First-principles data

Compound  Space group  Functional  Formation enthalpy [eV/atom]
BaIn$_4$Ir  #51  r2SCAN meta-GGA  -0.48